DFT results

aluminum nitride, point defect Pd_Al, charge 0, spin 3/2, about C3v symmetry, nucleus: Al with 4 N at 1.86 to 1.90 Å, 3.14 Å from the atom with the most spin, mean of 6 alike
functional: HSE
²⁷Al quadrupolar coupling constant: -2.19 MHz
ηQ: 0.48
site spin magnetisation (Voronoi-cell integration): 0.009 electrons
d contribution to the site's PAW-sphere spin magnetisation: 0.004 electrons